Relaxed structures from a DFT study of interstitial H in amorphous In-Ti oxide (In:Ti = 5:1)

They can include metastable forms and reference structures, such as a clean host or a free molecule. Learned potentials proposed many of the starting structures, and made any amorphous part.

A periodic cell (HIn50O95Ti10, charge +1), relaxed in r2SCAN:
156
Lattice="12.5954 0 0 0 12.5954 0 0 0 12.5954" pbc="T T T"
O 9.925 0.154 0.202
In 4.482 11.027 0.186
In 10.044 10.57 0.285
In 7.735 0.131 0.431
In 1.208 9.429 0.354
O 5.618 0.303 0.544
O 12.478 1.092 0.53
In 1.539 2.35 0.54
O 7.771 7.372 0.529
O 2.188 11.336 0.528
In 4.516 7.255 0.64
O 0.673 7.426 0.615
O 7.961 10.646 0.59
O 3.587 2.221 0.671
In 11.06 7.439 0.65
O 7.886 3.194 0.93
O 10.451 5.418 0.877
In 7.877 5.329 1.054
In 4.981 3.581 1.366
O 5.682 5.52 1.548
O 2.824 8.527 1.639
O 9.907 8.781 1.758
In 7.641 8.997 1.811
In 11.156 0.663 2.061
In 11.562 4.269 2.248
O 0.672 5.598 2.156
O 5.684 8.14 2.241
O 4.767 10.947 2.221
O 0.864 3.147 2.441
O 0.544 9.701 2.376
Ti 1.314 7.436 2.534
O 10.476 11.299 2.472
In 5.216 0.422 2.633
O 7.841 0.548 2.553
In 1.735 11.498 2.607
O 10.387 2.492 2.731
O 2.965 6.337 2.819
In 8.059 2.67 2.917
O 5.884 2.514 3.016
O 3.471 3.59 2.982
Ti 2.094 4.748 3.033
O 7.853 5.153 3.122
O 3.031 0.507 3.173
In 4.093 9.277 3.242
O 0.263 0.262 3.388
O 12.116 7.464 3.365
In 11.224 9.423 3.379
In 6.079 6.467 3.533
O 7.67 9.921 3.679
In 8.836 11.725 3.711
In 1.614 1.886 3.935
O 10.996 4.715 4.22
O 2.663 10.57 4.273
O 1.925 7.978 4.352
O 5.368 0.228 4.694
In 4.782 3.188 4.733
O 7.663 7.367 4.708
O 10.529 0.479 4.85
O 1.673 5.061 4.8
O 8.521 3.205 4.907
O 5.019 5.289 4.851
In 8.899 5.46 4.859
O 4.713 8.181 4.882
O 12.399 10.634 4.932
In 10.671 2.69 5.006
O 9.903 9.336 5.047
In 12.161 6.296 5.247
In 3.342 6.493 5.197
Ti 8.041 9.016 5.344
In 3.389 12.404 5.321
Ti 12.307 12.417 5.303
O 0.107 2.34 5.423
Ti 1.273 9.398 5.351
O 3.017 2.296 5.451
O 8.37 11.611 5.667
O 1.428 0.056 5.984
O 10.227 6.441 6.057
O 12.531 8.296 6.107
In 6.428 11.988 6.269
In 1.493 3.634 6.515
O 6.599 9.823 6.533
O 5.63 2.844 6.608
O 2.28 9.793 6.743
In 7.693 2.961 6.942
O 7.786 5.16 6.876
In 4.581 9.025 6.876
O 4.47 11.618 6.947
In 9.598 0.145 6.973
O 9.868 2.356 6.998
O 0.154 5.204 6.971
In 10.799 9.105 7.015
O 3.267 7.326 7.062
O 8.67 8.371 7.204
O 11.722 12.422 7.172
O 7.538 0.831 7.402
O 3.097 4.729 7.408
In 9.382 6.354 7.931
O 9.668 10.738 7.962
In 0.815 0.636 8.081
O 2.066 2.292 8.113
Ti 6.563 5.966 8.134
O 5.822 7.608 8.074
In 4.268 3.093 8.182
Ti 2.647 6.312 8.468
In 7.772 9.77 8.51
O 10.912 7.608 8.588
In 1.629 9.617 8.716
In 12.324 6.032 8.821
O 1.266 7.564 8.841
O 5.622 4.692 8.937
O 4.024 9.626 8.909
O 12.083 9.981 8.857
In 10.215 2.699 9.016
O 6.678 11.541 9.047
In 4.339 11.731 9.011
O 2.058 11.788 8.979
O 10.488 4.853 9.12
O 7.946 2.667 9.158
O 9.894 0.459 9.32
Ti 7.071 0.79 9.313
O 5.257 1.257 9.265
O 7.843 6.367 9.363
O 12.226 2.046 9.482
Ti 10.791 11.411 9.471
O 1.45 5.139 9.677
O 3.743 6.678 9.808
In 1.431 3.085 10.053
In 5.127 8.291 10.116
O 3.585 3.319 10.19
O 7.256 8.788 10.321
In 11.213 8.614 10.383
O 12.203 12.053 10.605
O 9.889 10.409 10.659
In 4.671 5.009 10.887
O 1.893 9.692 10.927
O 12.015 6.479 11.035
O 3.978 12.093 11.038
O 7.469 0.979 11.12
H 2.845 9.466 11.101
In 1.695 11.997 11.1
O 2.007 1.417 11.235
O 10.043 2.935 11.192
Ti 7.821 7.225 11.203
In 7.779 3.103 11.347
In 10.399 5.067 11.299
In 11.265 1.196 11.409
In 4.35 1.637 11.389
O 5.869 6.709 11.44
O 9.681 7.5 11.393
O 8.281 5.175 11.57
In 1.303 5.825 11.835
O 5.696 3.371 11.863
O 0.618 3.857 12.008
O 4.41 9.096 11.963
O 11.733 9.383 12.306
O 3.294 5.693 12.438

A periodic cell (HIn50O95Ti10, charge +1), relaxed in HSE06:
156
Lattice="12.5954 0 0 0 12.5954 0 0 0 12.5954" pbc="T T T"
O 9.952 0.133 0.193
In 4.457 11.02 0.172
In 1.19 9.419 0.35
In 10.069 10.564 0.289
In 7.748 0.096 0.435
O 7.77 7.374 0.509
O 2.137 11.337 0.508
O 5.649 0.228 0.594
O 12.463 1.168 0.561
In 1.58 2.347 0.579
In 4.528 7.259 0.623
O 0.656 7.418 0.627
In 11.058 7.418 0.635
O 7.999 10.625 0.607
O 3.634 2.169 0.693
O 10.493 5.397 0.869
O 7.803 3.219 0.962
In 7.858 5.343 1.056
In 5.059 3.547 1.353
O 5.687 5.521 1.531
O 2.802 8.505 1.619
O 9.925 8.756 1.753
In 7.666 8.977 1.808
In 11.133 0.661 2.058
O 0.699 5.573 2.153
O 5.682 8.143 2.234
O 4.597 10.953 2.207
In 11.59 4.266 2.271
O 0.521 9.717 2.353
O 7.985 0.558 2.519
O 0.919 3.136 2.497
Ti 1.314 7.409 2.528
O 10.482 11.286 2.482
In 5.087 0.425 2.618
In 1.709 11.498 2.59
O 10.408 2.499 2.738
O 2.93 6.354 2.83
In 8.065 2.637 2.92
O 3.557 3.708 2.906
O 5.88 2.463 3.048
Ti 2.108 4.73 3.056
O 7.854 5.211 3.122
O 2.975 0.511 3.211
In 4.048 9.253 3.218
O 0.231 0.247 3.391
O 12.131 7.45 3.373
In 11.225 9.399 3.37
In 6.08 6.474 3.514
O 7.685 9.889 3.679
In 8.833 11.686 3.699
In 1.559 1.844 4.033
O 10.989 4.716 4.222
O 1.907 7.991 4.346
O 2.606 10.538 4.252
O 5.325 0.081 4.644
In 4.769 3.258 4.713
O 7.64 7.366 4.744
O 1.68 5.106 4.802
O 5.013 5.344 4.846
O 10.564 0.483 4.872
O 8.518 3.21 4.896
In 8.887 5.443 4.864
O 4.689 8.229 4.881
O 12.389 10.623 4.945
In 10.664 2.693 5.014
O 9.896 9.322 5.042
In 3.329 6.537 5.181
In 12.142 6.3 5.25
In 3.375 12.246 5.306
Ti 12.285 12.389 5.294
O 2.979 2.482 5.412
Ti 8.048 8.99 5.352
Ti 1.246 9.379 5.364
O 0.08 2.407 5.473
O 8.374 11.684 5.648
O 1.444 0.133 5.906
O 10.206 6.413 6.06
O 12.503 8.298 6.112
In 6.428 11.992 6.248
In 1.497 3.697 6.518
O 6.626 9.833 6.543
O 5.62 2.856 6.585
O 2.221 9.835 6.744
O 7.786 5.136 6.898
In 4.63 8.981 6.888
In 9.608 0.149 6.991
O 9.843 2.348 7.005
In 7.681 2.94 6.951
O 0.167 5.257 6.979
In 10.784 9.102 7.017
O 4.487 11.647 6.968
O 3.245 7.35 7.05
O 8.679 8.379 7.213
O 11.762 12.422 7.161
O 7.514 0.819 7.422
O 3.1 4.759 7.447
In 9.393 6.343 7.936
In 0.848 0.662 8.032
O 9.688 10.743 7.958
O 2.059 2.323 8.105
Ti 6.578 5.939 8.149
O 5.832 7.562 8.057
In 4.265 3.113 8.164
Ti 2.65 6.332 8.466
In 7.797 9.796 8.515
O 10.913 7.604 8.59
In 1.614 9.624 8.716
In 12.332 6.042 8.838
O 5.636 4.676 8.94
O 1.275 7.576 8.856
O 4.062 9.623 8.888
O 12.078 9.981 8.886
In 10.221 2.687 9.022
In 4.353 11.721 9.019
O 2.053 11.803 8.975
O 10.5 4.844 9.122
O 6.694 11.544 9.086
O 7.95 2.643 9.17
O 9.928 0.446 9.29
Ti 7.06 0.789 9.329
O 5.265 1.254 9.279
O 7.861 6.348 9.364
O 12.235 2.054 9.5
Ti 10.815 11.409 9.486
O 1.454 5.153 9.683
O 3.769 6.68 9.771
In 1.437 3.093 10.061
In 5.139 8.287 10.11
O 3.587 3.321 10.171
O 7.268 8.766 10.295
In 11.186 8.608 10.381
O 12.195 12.059 10.635
O 9.899 10.415 10.65
In 4.665 5.013 10.875
O 1.899 9.701 10.925
O 12.008 6.459 11.043
O 3.977 12.104 11.036
O 7.474 0.976 11.139
H 2.843 9.469 11.095
In 1.691 12.01 11.087
O 10.042 2.929 11.194
Ti 7.82 7.214 11.186
O 2.013 1.425 11.254
In 10.385 5.062 11.295
In 11.291 1.213 11.426
In 4.319 1.653 11.365
In 7.775 3.093 11.358
O 5.883 6.705 11.417
O 9.672 7.477 11.379
O 8.282 5.159 11.586
O 5.685 3.367 11.842
In 1.302 5.826 11.842
O 0.708 3.85 12.026
O 4.431 9.097 11.952
O 11.722 9.359 12.29
O 3.301 5.75 12.387

A periodic cell (HIn50O95Ti10, charge -1), relaxed in r2SCAN:
156
Lattice="12.5954 0 0 0 12.5954 0 0 0 12.5954" pbc="T T T"
O 10.011 0.15 0.162
In 4.49 11.023 0.162
In 1.274 9.4 0.265
In 10.107 10.554 0.291
In 7.809 0.13 0.415
O 5.652 0.32 0.504
O 7.771 7.366 0.481
O 2.357 11.265 0.536
O 3.577 2.213 0.562
In 1.538 2.472 0.63
In 4.633 7.238 0.604
O 0.794 7.379 0.56
O 8.018 10.655 0.576
O 11.969 2.22 0.759
O 10.504 5.39 0.843
O 8.015 3.148 0.915
In 7.941 5.306 1.015
In 11.211 7.373 0.975
H 0.084 12.195 1.083
In 4.961 3.585 1.341
O 5.747 5.496 1.508
O 2.894 8.486 1.595
O 9.857 8.752 1.802
In 7.65 8.997 1.775
In 11.254 0.612 1.974
In 11.558 3.979 2.082
O 0.719 5.538 2.141
O 4.929 10.937 2.202
O 5.725 8.109 2.261
O 0.566 9.623 2.324
O 7.746 0.49 2.55
Ti 1.42 7.406 2.465
O 10.452 11.281 2.507
In 1.578 11.537 2.505
In 5.258 0.401 2.636
O 0.977 3.103 2.614
O 3.003 6.331 2.83
O 10.287 2.3 2.886
In 8.077 2.616 2.911
O 3.556 3.672 2.931
O 5.891 2.499 2.995
Ti 2.087 4.723 3.078
O 7.877 5.121 3.075
O 3.004 0.463 3.183
O 12.033 7.422 3.158
In 4.124 9.306 3.174
In 11.224 9.418 3.379
O 0.212 0.299 3.518
In 6.123 6.423 3.485
O 7.66 9.888 3.673
In 8.815 11.701 3.697
In 1.613 1.801 4.117
O 11.029 4.638 4.073
O 2.582 10.503 4.167
O 1.842 7.921 4.315
O 5.32 0.178 4.707
In 4.795 3.233 4.711
O 7.675 7.325 4.681
O 1.674 5.121 4.824
In 8.904 5.402 4.816
O 8.483 3.209 4.907
O 5.051 5.336 4.855
O 4.66 8.278 4.881
O 12.378 10.603 4.939
O 10.52 0.411 4.961
In 10.677 2.667 5.013
O 9.901 9.311 5.048
In 12.151 6.229 5.115
In 3.359 6.546 5.154
In 3.368 12.179 5.249
Ti 8.048 8.977 5.321
Ti 1.228 9.357 5.331
Ti 12.268 12.379 5.35
O 3.008 2.487 5.473
O 0.086 2.349 5.571
O 8.34 11.605 5.646
O 1.473 0.098 5.949
O 10.24 6.331 6.005
O 12.463 8.229 5.993
In 6.413 11.951 6.267
O 6.621 9.785 6.528
O 5.624 2.857 6.586
In 1.509 3.697 6.56
O 2.155 9.805 6.757
In 7.682 2.966 6.931
O 0.122 5.212 6.915
O 7.753 5.161 6.86
In 4.581 9.043 6.894
O 4.456 11.486 6.921
In 9.578 0.118 6.976
O 9.841 2.356 6.977
O 3.267 7.352 7.03
In 10.814 9.102 7.027
O 8.67 8.309 7.168
O 11.749 12.38 7.224
O 7.498 0.839 7.346
O 3.153 4.752 7.42
In 9.384 6.342 7.891
O 9.635 10.697 7.929
In 0.83 0.687 8.033
O 2.128 2.306 8.141
Ti 6.536 5.945 8.124
O 5.791 7.588 8.082
In 4.267 3.048 8.179
Ti 2.667 6.33 8.449
In 7.78 9.722 8.477
O 10.915 7.603 8.565
In 12.334 6.028 8.761
O 1.274 7.563 8.795
In 1.612 9.644 8.794
O 12.025 9.987 8.83
O 5.594 4.652 8.936
O 4.013 9.645 8.925
In 10.22 2.689 8.985
O 6.697 11.517 9.005
In 4.319 11.757 9
O 2.082 11.875 8.961
O 7.949 2.66 9.137
O 10.484 4.86 9.069
O 9.711 0.415 9.197
O 5.324 1.216 9.209
Ti 7.164 0.745 9.265
O 7.828 6.328 9.322
O 12.24 2.105 9.372
Ti 10.748 11.413 9.482
O 1.493 5.099 9.564
O 3.712 6.68 9.842
In 1.478 3.053 10.093
In 5.095 8.308 10.144
O 3.62 3.152 10.263
O 7.256 8.774 10.279
In 11.269 8.568 10.422
O 12.079 12.125 10.585
O 9.905 10.362 10.671
In 4.686 4.959 10.869
O 12.105 6.49 10.927
O 1.572 9.839 10.881
O 3.939 12.191 11.028
O 7.445 0.979 11.116
O 10.1 2.977 11.117
In 1.669 11.935 11.098
In 10.401 5.185 11.241
Ti 7.829 7.216 11.153
O 9.671 7.375 11.231
In 7.882 3.081 11.332
In 4.659 1.583 11.436
O 5.887 6.658 11.371
O 1.305 1.333 11.461
In 11.501 1.366 11.463
O 8.28 5.147 11.545
In 1.428 5.92 11.692
O 5.789 3.379 11.881
O 0.867 3.972 11.956
O 4.706 9.093 12.058
O 3.381 5.687 12.426
O 11.683 9.229 12.405

A periodic cell (HIn50O95Ti10, charge -1), relaxed in HSE06:
156
Lattice="12.5954 0 0 0 12.5954 0 0 0 12.5954" pbc="T T T"
O 10 0.138 0.179
In 4.45 11.012 0.156
In 1.238 9.412 0.267
In 10.123 10.56 0.296
In 7.785 0.088 0.395
O 5.634 0.296 0.506
O 7.785 7.356 0.455
O 2.328 11.269 0.542
O 3.58 2.222 0.562
In 1.544 2.476 0.63
In 4.632 7.245 0.593
O 0.797 7.39 0.574
O 8.045 10.633 0.611
O 11.979 2.216 0.771
O 10.562 5.389 0.831
O 7.978 3.17 0.939
In 7.894 5.307 1.008
In 11.24 7.361 1.037
H 0.044 12.183 1.07
In 4.986 3.563 1.344
O 5.733 5.488 1.499
O 2.885 8.493 1.607
O 9.872 8.736 1.823
In 7.675 8.956 1.771
In 11.249 0.603 1.983
In 11.571 3.97 2.089
O 0.743 5.546 2.149
O 4.888 10.931 2.187
O 5.729 8.094 2.255
O 0.544 9.645 2.313
O 7.737 0.475 2.514
Ti 1.438 7.412 2.472
O 10.436 11.279 2.534
In 1.575 11.531 2.517
In 5.217 0.39 2.631
O 1.007 3.107 2.616
O 2.991 6.349 2.841
O 10.288 2.291 2.887
In 8.08 2.572 2.905
O 3.579 3.729 2.906
O 5.881 2.479 3.013
Ti 2.09 4.729 3.088
O 7.882 5.191 3.067
O 2.999 0.454 3.195
O 12.046 7.431 3.169
In 4.121 9.305 3.167
In 11.22 9.422 3.395
O 0.223 0.295 3.516
In 6.123 6.421 3.476
In 8.743 11.639 3.637
O 7.654 9.827 3.683
In 1.616 1.793 4.131
O 11.037 4.629 4.067
O 2.567 10.49 4.171
O 1.83 7.938 4.315
O 5.307 0.095 4.685
In 4.789 3.278 4.704
O 7.649 7.302 4.736
O 1.676 5.154 4.818
O 5.034 5.371 4.842
In 8.889 5.374 4.821
O 8.475 3.207 4.886
O 4.647 8.319 4.888
O 12.378 10.609 4.941
O 10.594 0.447 4.998
In 10.689 2.668 5.013
In 12.134 6.229 5.124
In 3.35 6.584 5.146
O 9.884 9.298 5.058
Ti 8.057 8.927 5.343
Ti 1.208 9.357 5.344
In 3.369 12.124 5.253
O 2.997 2.571 5.437
Ti 12.285 12.381 5.354
O 0.099 2.393 5.566
O 8.347 11.738 5.586
O 1.501 0.139 5.926
O 10.223 6.286 6.008
O 12.435 8.237 5.98
In 6.425 11.952 6.254
In 1.512 3.73 6.548
O 6.672 9.801 6.536
O 5.617 2.866 6.576
O 2.079 9.829 6.773
In 7.676 2.945 6.932
O 7.75 5.131 6.877
O 0.141 5.248 6.921
In 4.631 9.02 6.907
O 4.477 11.476 6.93
In 9.601 0.132 6.97
O 9.827 2.367 6.975
O 3.255 7.375 7.021
In 10.808 9.097 7.036
O 8.682 8.306 7.189
O 11.797 12.376 7.223
O 7.484 0.827 7.37
O 3.147 4.77 7.438
In 9.392 6.328 7.9
O 9.648 10.708 7.911
In 0.856 0.705 8.021
O 5.803 7.547 8.046
O 2.127 2.331 8.128
Ti 6.539 5.918 8.125
In 4.261 3.069 8.172
Ti 2.673 6.345 8.442
In 7.809 9.745 8.49
O 10.923 7.594 8.556
In 12.344 6.034 8.773
O 1.289 7.57 8.811
In 1.591 9.646 8.81
O 5.596 4.64 8.938
O 4.048 9.637 8.914
O 12.012 9.977 8.861
In 10.228 2.681 8.987
O 6.717 11.521 9.038
In 4.316 11.744 9.003
O 2.083 11.884 8.966
O 7.954 2.635 9.146
O 10.497 4.854 9.077
O 9.766 0.411 9.17
O 5.32 1.203 9.22
Ti 7.136 0.747 9.269
O 7.825 6.299 9.315
O 12.254 2.113 9.377
Ti 10.768 11.414 9.487
O 1.501 5.12 9.577
O 3.747 6.676 9.795
In 1.483 3.067 10.088
In 5.102 8.301 10.142
O 7.25 8.748 10.249
O 3.623 3.149 10.254
In 11.233 8.554 10.425
O 12.067 12.136 10.604
O 9.909 10.376 10.663
In 4.68 4.957 10.866
O 12.094 6.489 10.929
O 1.58 9.863 10.893
O 3.933 12.191 11.027
O 7.449 0.975 11.121
O 10.104 2.969 11.116
Ti 7.821 7.194 11.125
In 1.661 11.95 11.096
In 10.396 5.185 11.243
O 9.635 7.355 11.156
In 7.886 3.067 11.342
In 4.643 1.583 11.44
O 5.888 6.65 11.363
O 1.309 1.341 11.464
In 11.509 1.374 11.476
O 8.286 5.128 11.555
In 1.407 5.924 11.704
O 5.782 3.371 11.877
O 0.901 3.97 11.955
O 4.708 9.091 12.051
O 3.374 5.744 12.379
O 11.653 9.203 12.401

A periodic cell (HIn50O95Ti10, charge +1), relaxed in r2SCAN:
156
Lattice="12.5954 0 0 0 12.5954 0 0 0 12.5954" pbc="T T T"
O 9.913 0.148 0.2
In 4.44 11.165 0.244
In 1.215 9.44 0.287
In 10.028 10.56 0.277
In 7.737 0.133 0.426
O 12.463 1.08 0.517
In 1.519 2.338 0.504
O 7.769 7.356 0.527
O 5.633 0.362 0.6
O 3.562 2.235 0.622
O 0.684 7.429 0.594
In 11.061 7.436 0.648
O 7.948 10.64 0.587
O 2.233 11.373 0.577
In 4.472 7.137 0.717
O 7.851 3.175 0.921
O 10.45 5.413 0.869
In 7.873 5.315 1.051
In 5.01 3.506 1.359
O 5.681 5.462 1.563
O 2.863 8.526 1.588
O 9.896 8.766 1.765
In 7.637 8.988 1.811
In 11.164 0.653 2.06
O 0.682 5.6 2.143
In 11.58 4.264 2.232
O 5.686 8.098 2.227
O 4.881 10.91 2.231
O 0.571 9.66 2.337
O 0.879 3.146 2.412
Ti 1.313 7.451 2.508
O 10.489 11.284 2.461
O 7.837 0.529 2.567
In 1.737 11.469 2.63
In 5.314 0.386 2.701
O 10.39 2.49 2.709
O 2.996 6.336 2.761
In 8.079 2.66 2.91
O 5.907 2.504 3.038
O 3.474 3.556 2.973
Ti 2.119 4.75 2.996
O 7.871 5.147 3.117
O 3.079 0.467 3.191
In 4.106 9.26 3.225
O 12.117 7.455 3.339
O 0.288 0.262 3.367
In 11.24 9.413 3.37
In 6.1 6.448 3.545
O 7.68 9.906 3.681
In 8.858 11.706 3.713
In 1.664 1.883 3.894
O 11.012 4.708 4.203
O 1.934 7.968 4.327
O 2.692 10.54 4.284
In 4.786 3.186 4.731
O 7.681 7.352 4.711
O 5.395 0.24 4.752
O 10.543 0.472 4.819
O 1.696 5.057 4.763
O 5.015 5.286 4.847
O 8.54 3.2 4.893
In 8.921 5.449 4.855
O 4.721 8.175 4.876
O 12.434 10.63 4.906
In 10.689 2.681 4.989
O 9.922 9.332 5.047
In 12.169 6.289 5.229
In 3.343 6.493 5.189
Ti 8.06 9.004 5.347
In 3.405 12.387 5.328
Ti 12.332 12.419 5.288
O 0.129 2.329 5.378
O 3.028 2.289 5.449
Ti 1.282 9.382 5.375
O 8.381 11.602 5.665
O 1.442 0.05 5.973
O 10.242 6.41 6.068
O 12.526 8.277 6.081
In 6.446 11.955 6.303
In 1.499 3.623 6.485
O 6.622 9.795 6.535
O 5.638 2.87 6.604
O 2.229 9.787 6.794
In 7.702 2.95 6.918
O 7.798 5.143 6.869
In 4.574 9.034 6.86
O 4.474 11.54 6.934
In 9.608 0.144 6.959
O 9.88 2.353 6.978
O 0.186 5.212 6.954
O 3.24 7.338 7.048
In 10.82 9.106 7.022
O 11.731 12.428 7.144
O 8.688 8.362 7.208
O 7.546 0.837 7.385
O 3.094 4.73 7.389
In 9.371 6.359 7.935
O 9.668 10.738 7.945
O 5.803 7.555 8.02
In 0.821 0.621 8.078
O 2.052 2.294 8.094
Ti 6.56 5.927 8.117
In 4.258 3.091 8.164
Ti 2.623 6.31 8.444
In 7.794 9.769 8.514
O 10.91 7.602 8.593
In 12.308 6.022 8.805
O 1.248 7.553 8.845
In 1.657 9.611 8.819
O 12.069 9.985 8.832
O 5.615 4.674 8.948
O 4.062 9.607 8.903
In 10.206 2.69 9.002
O 6.683 11.544 9.006
In 4.347 11.714 9.008
O 2.101 11.811 8.955
O 7.941 2.666 9.145
O 10.479 4.845 9.117
O 5.255 1.26 9.225
O 9.867 0.457 9.289
Ti 7.073 0.797 9.295
O 7.818 6.356 9.364
O 12.208 2.045 9.463
Ti 10.782 11.411 9.46
O 1.426 5.131 9.67
O 3.723 6.662 9.789
In 1.407 3.075 10.03
In 5.146 8.23 10.048
O 3.558 3.325 10.168
O 7.232 8.776 10.307
In 11.235 8.626 10.377
O 9.877 10.411 10.647
O 12.186 12.069 10.567
In 4.652 5.009 10.881
O 1.857 9.798 10.947
O 11.982 6.479 11.041
O 4.022 12.129 11.037
O 7.449 0.97 11.108
In 1.697 11.952 11.083
O 1.976 1.391 11.203
O 10.022 2.918 11.185
Ti 7.837 7.221 11.208
In 4.32 1.661 11.34
In 7.765 3.099 11.33
In 10.407 5.034 11.301
In 11.257 1.189 11.398
O 9.655 7.537 11.371
O 5.804 6.745 11.487
H 3.44 9.336 11.505
O 8.28 5.174 11.568
O 5.686 3.369 11.836
In 1.271 5.814 11.819
O 4.355 9.192 11.889
O 0.566 3.846 11.987
O 11.701 9.368 12.316
O 3.256 5.651 12.424

A periodic cell (HIn50O95Ti10, charge +1), relaxed in HSE06:
156
Lattice="12.5954 0 0 0 12.5954 0 0 0 12.5954" pbc="T T T"
O 9.93 0.13 0.196
In 4.408 11.17 0.234
In 1.209 9.431 0.277
In 10.051 10.556 0.279
In 7.74 0.097 0.427
O 12.443 1.155 0.544
In 1.549 2.338 0.538
O 7.773 7.353 0.512
O 5.651 0.309 0.637
O 3.594 2.206 0.631
O 0.679 7.423 0.602
In 11.069 7.417 0.639
O 7.983 10.62 0.604
O 2.203 11.376 0.568
In 4.478 7.126 0.716
O 10.493 5.396 0.86
O 7.795 3.195 0.95
In 7.852 5.321 1.054
In 5.061 3.486 1.347
O 5.685 5.46 1.552
O 2.856 8.508 1.571
O 9.916 8.745 1.758
In 7.662 8.967 1.808
In 11.143 0.651 2.058
O 0.699 5.581 2.141
O 5.689 8.093 2.224
O 4.781 10.912 2.223
In 11.6 4.259 2.253
O 0.554 9.67 2.312
O 7.921 0.53 2.54
O 0.926 3.134 2.467
Ti 1.314 7.428 2.5
O 10.491 11.276 2.471
In 1.709 11.47 2.615
In 5.215 0.389 2.696
O 10.401 2.491 2.717
O 2.957 6.353 2.764
In 8.079 2.626 2.912
O 3.548 3.669 2.907
Ti 2.123 4.736 3.02
O 5.899 2.467 3.063
O 7.871 5.201 3.117
O 3.037 0.467 3.223
In 4.078 9.243 3.201
O 12.132 7.447 3.344
O 0.261 0.248 3.366
In 11.24 9.393 3.361
In 6.108 6.456 3.534
O 7.699 9.869 3.683
In 8.843 11.671 3.694
In 1.615 1.84 3.987
O 11.004 4.706 4.205
O 1.917 7.98 4.323
O 2.645 10.509 4.256
O 5.355 0.12 4.721
In 4.772 3.254 4.712
O 10.583 0.477 4.833
O 1.7 5.104 4.766
O 5.006 5.341 4.841
O 7.665 7.346 4.75
O 8.535 3.201 4.884
In 8.909 5.427 4.86
O 4.702 8.225 4.876
O 12.424 10.621 4.91
In 10.682 2.681 4.997
O 9.917 9.317 5.047
In 12.147 6.293 5.231
In 3.332 6.541 5.172
In 3.395 12.231 5.31
Ti 12.309 12.393 5.276
O 0.104 2.389 5.423
O 2.993 2.464 5.414
Ti 8.075 8.974 5.357
Ti 1.252 9.364 5.383
O 8.391 11.682 5.641
O 1.463 0.12 5.892
O 10.221 6.38 6.069
O 12.496 8.279 6.082
In 6.453 11.953 6.288
In 1.5 3.686 6.487
O 6.664 9.803 6.542
O 5.628 2.881 6.582
O 2.159 9.823 6.793
In 7.689 2.929 6.927
O 7.796 5.121 6.893
In 4.627 9.004 6.873
O 4.494 11.52 6.947
In 9.62 0.146 6.979
O 9.854 2.342 6.984
O 0.19 5.257 6.959
O 3.233 7.363 7.039
In 10.809 9.104 7.032
O 11.771 12.427 7.129
O 8.701 8.364 7.222
O 7.522 0.822 7.408
O 3.094 4.762 7.423
In 9.383 6.348 7.94
O 9.683 10.743 7.944
In 0.859 0.649 8.018
O 5.821 7.526 8.015
O 2.046 2.327 8.084
In 4.254 3.115 8.145
Ti 6.575 5.911 8.131
Ti 2.632 6.332 8.441
In 7.817 9.787 8.523
O 10.916 7.595 8.595
In 12.32 6.029 8.82
In 1.642 9.618 8.821
O 5.627 4.668 8.946
O 1.262 7.562 8.858
O 4.085 9.599 8.889
O 12.06 9.982 8.861
O 2.097 11.83 8.945
In 10.212 2.679 9.006
O 6.692 11.543 9.043
In 4.353 11.7 9.014
O 10.491 4.837 9.12
O 5.259 1.254 9.228
O 7.944 2.64 9.158
O 9.907 0.443 9.266
Ti 7.054 0.792 9.308
O 7.834 6.339 9.366
O 12.216 2.049 9.478
Ti 10.804 11.406 9.48
O 1.432 5.143 9.675
O 3.75 6.662 9.759
In 1.413 3.081 10.037
In 5.157 8.229 10.046
O 3.564 3.326 10.148
O 7.245 8.754 10.289
In 11.206 8.615 10.377
O 9.883 10.41 10.642
O 12.171 12.066 10.611
In 4.651 5.012 10.87
O 1.857 9.82 10.944
O 11.977 6.462 11.049
O 4.02 12.145 11.032
O 7.452 0.963 11.123
In 1.69 11.965 11.066
O 1.976 1.397 11.22
O 10.022 2.917 11.185
Ti 7.835 7.209 11.197
In 4.292 1.675 11.321
In 7.763 3.084 11.341
In 10.388 5.036 11.295
In 11.275 1.205 11.413
O 9.643 7.508 11.356
O 5.81 6.748 11.475
H 3.448 9.35 11.487
O 8.276 5.158 11.582
O 5.68 3.367 11.82
In 1.271 5.812 11.822
O 4.358 9.214 11.868
O 0.647 3.84 12
O 11.693 9.342 12.302
O 3.264 5.696 12.379
